MgO, vacancy-vacancy pair (V_Mg–V_O), charge +1, spin 1/2, about C4v symmetry, nucleus: Mg with 6 O at 2.00 to 2.24 Å, 2.24 Å from the atom with the most spin by PBEsol on HSE06 geometries (remark: the isotropic part lacks core polarization) → ²⁵Mg isotropic hyperfine coupling constant 2.91 MHz, magnesium-25 anisotropic HFCC b defined by A∥ = a_iso + 2b -0.49 MHz
C (Fd-3m), Mg on C's site, charge 0, spin 1, about C3v symmetry, nucleus: Mg with 12 C at 1.83 to 2.56 Å, part of the defect, 1.86 Å from the atom with the most spin by DD-PBE0 on HSE06 geometries (remark: the isotropic part lacks core polarization) → ²⁵Mg isotropic hyperfine coupling constant 10.5 MHz, magnesium-25 anisotropic HFCC b defined by A∥ = a_iso + 2b 3.71 MHz
monoclinic HfO2 (P21/c), Mg-on-Hf substitution, charge -1, spin 1/2, about C1 symmetry, nucleus: Mg with 6 O at 2.02 to 2.25 Å, part of the defect, 2.17 Å from the atom with the most spin by hybrid DFT (HSE06) (remark: this charge is never the stable one; the isotropic part lacks core polarization) → ²⁵Mg isotropic hyperfine coupling constant 1.96 MHz, magnesium-25 anisotropic HFCC b defined by A∥ = a_iso + 2b -0.25 MHz
ZnO, Mg-vacancy pair (Mg_Zn–V_Zn), charge +1, spin 3/2, about Cs symmetry, nucleus: Mg with 4 O at 1.92 to 1.98 Å, part of the defect, 4.74 Å from the atom with the most spin by hybrid DFT (HSE06) (remark: the isotropic part lacks core polarization) → ²⁵Mg isotropic hyperfine coupling constant 0.26 MHz, magnesium-25 anisotropic HFCC b defined by A∥ = a_iso + 2b -0.04 MHz
beta-Si3N4 (P63/m), Mg on Si's site, charge -1, spin 1/2, about Cs symmetry, nucleus: Mg with 4 N at 1.93 to 2.01 Å, part of the defect, 2.01 Å from the atom with the most spin by r2SCAN on HSE06 geometries (remark: the isotropic part lacks core polarization) → ²⁵Mg isotropic hyperfine coupling constant 2.60 MHz, magnesium-25 anisotropic HFCC b defined by A∥ = a_iso + 2b -0.14 MHz
alpha-Al2O3 (R-3c), Mg-H pair (Mg_Al–H_i), charge -1, spin 1/2, about C3 symmetry, nucleus: Mg with 1 H at 1.90 Å and 6 O at 1.99 to 2.07 Å, part of the defect, 1.9 Å from the atom with the most spin by PBEsol on HSE06 geometries (remark: this charge is never the stable one; the isotropic part lacks core polarization) → ²⁵Mg isotropic hyperfine coupling constant 0.67 MHz, magnesium-25 anisotropic HFCC b defined by A∥ = a_iso + 2b -0.95 MHz
alpha-quartz SiO2 (P3221), B-Mg pair (B_Si–Mg_Si), charge 0, spin 1/2, about C1 symmetry, nucleus: Mg with 4 O at 1.82 to 2.25 Å, part of the defect, 2.12 Å from the atom with the most spin by PBEsol on HSE06 geometries (remark: the isotropic part lacks core polarization) → ²⁵Mg isotropic hyperfine coupling constant 2.00 MHz, magnesium-25 anisotropic HFCC b defined by A∥ = a_iso + 2b -0.24 MHz
monoclinic Ga2O3, Mg-H pair (Mg_Ga–H_i), charge +1, spin 1/2, on the Ga site with 6 O at a mean 2.00 Å, about C1 symmetry, nucleus: Mg with 6 O at 1.97 to 2.18 Å, part of the defect, 2.13 Å from the atom with the most spin by hybrid DFT (HSE06) (remark: the isotropic part lacks core polarization) → ²⁵Mg isotropic hyperfine coupling constant 2.19 MHz, magnesium-25 anisotropic HFCC b defined by A∥ = a_iso + 2b -0.29 MHz